Computed values

ordered In0.2Ga0.8As (I-4) was studied in PET-MAD-S 1.6+D3(BJ) (machine-learned potential), where its Hill shear modulus equals 37.43 GPa, its Young's modulus E in the Hill approximation equals 93.70 GPa, its elastic modulus C11 equals 105.0 GPa, its elastic modulus C12 equals 37.22 GPa, its elastic modulus C13 equals 46.27 GPa and its elastic modulus C33 equals 96.75 GPa. Ga3PAsSb (P3m1) was studied in SevenNet-l3i5 (machine-learned potential), where its Hill shear modulus equals 28.49 GPa, its Young's modulus E in the Hill approximation equals 73.81 GPa, its elastic modulus C11 equals 103.1 GPa, its elastic modulus C12 equals 43.49 GPa, its elastic modulus C13 equals 36.37 GPa and its elastic modulus C33 equals 102.3 GPa. Within MACE-MPA-0 (machine-learned potential), AlInCO (P3m1) is found to have a Hill shear modulus of 46.68 GPa, a Young's modulus E in the Hill approximation of 124.3 GPa, an elastic modulus C11 of 195.2 GPa, an elastic modulus C12 of 82.28 GPa, an elastic modulus C13 of 87.55 GPa and an elastic modulus C33 of 199.4 GPa. PbCsBr2Cl (P4/mmm) was studied in MACE-MPA-0 (machine-learned potential), where its Hill shear modulus equals 8.49 GPa, its Young's modulus E in the Hill approximation equals 22.41 GPa, its highest Γ-point phonon frequency of the simulation cell equals 104.4 cm^-1, its νH equals 0.321, its polycrystalline P-wave velocity equals 2.743 km/s and its polycrystalline transverse sound velocity equals 1.410 km/s. ordered Mg0.25Cd0.25Zn0.5S (R3m) was studied in PBE, where its Hill shear modulus equals 23.78 GPa, its Young's modulus E in the Hill approximation equals 63.03 GPa, its elastic modulus C11 equals 93.46 GPa and its elastic modulus C12 equals 45.15 GPa. Within PW91, Li2TaNbO6 (R3) is found to have a Hill shear modulus of 44.17 GPa, a Young's modulus E in the Hill approximation of 113.3 GPa, a νH of 0.282, a polycrystalline P-wave velocity of 5.123 km/s, a polycrystalline transverse sound velocity of 2.821 km/s and a Debye temperature from elastic constants of 414.9 K. MoW2Si6 (C2/m) was studied in PET-MAD-S 1.6 (machine-learned potential), where its Hill shear modulus equals 175.1 GPa, its Young's modulus E in the Hill approximation equals 406.0 GPa, its νH equals 0.159, its polycrystalline P-wave velocity equals 7.023 km/s, its polycrystalline transverse sound velocity equals 4.471 km/s and its Debye temperature from elastic constants equals 617.5 K. Within PET-MAD-S 1.6+D3(BJ) (machine-learned potential), BiSbSeTe2 (R3m) is found to have a Hill shear modulus of 17.25 GPa, a Young's modulus E in the Hill approximation of 43.91 GPa, an elastic modulus C11 of 65.40 GPa, an elastic modulus C12 of 20.85 GPa, an elastic modulus C13 of 22.15 GPa and an elastic modulus C33 of 38.25 GPa. ordered Cd0.25Hg0.75Te (P-43m) was studied in PET-MAD-S 1.6 (machine-learned potential), where its Hill shear modulus equals 8.21 GPa, its Young's modulus E in the Hill approximation equals 22.97 GPa, its ΔH_mix relative to CdTe (F-43m) and HgTe (F-43m) equals 0.323 meV per atom, its νH equals 0.399, its polycrystalline P-wave velocity equals 2.613 km/s and its polycrystalline transverse sound velocity equals 1.070 km/s. Within PET-MAD-S 1.6 (machine-learned potential), Sn3Si4Ge (Cm) is found to have a Hill shear modulus of 32.14 GPa, a Young's modulus E in the Hill approximation of 81.74 GPa, a highest Γ-point phonon frequency of the simulation cell of 417.4 cm^-1, a ΔH_mix relative to Sn3Ge5 (Cm) and Sn3Si5 (Cm) of 4.757 meV per atom, a νH of 0.272 and an empirically estimated Vickers hardness of 4.853 GPa. Within PET-OMAD-S (machine-learned potential), ZnInGaTe4 (I-4) is found to have a Hill shear modulus of 19.36 GPa, a Young's modulus E in the Hill approximation of 49.15 GPa, an elastic modulus C11 of 54.35 GPa, an elastic modulus C12 of 31.50 GPa, an elastic modulus C13 of 25.48 GPa and an elastic modulus C33 of 48.24 GPa. ordered InTe0.5Se0.25S0.25 (Pm) was studied in MACE-MPA-0+D3(BJ) (machine-learned potential), where its Hill shear modulus equals 11.14 GPa, its Young's modulus E in the Hill approximation equals 28.13 GPa and its νH equals 0.263.